NbGaBa₂O₆ (P4/mmm, tetragonal), -2.4% uniaxial deformation along [100]; HSE06; calculated band gap 2.11 eV